Calculations on HgAlGaS4 (P2) with GGA-PBEsol yield a minimum distance from Hg to its nearest neighbors of 2.540 angstrom and a longest Hg bond length in the first coordination shell of 2.543 angstrom.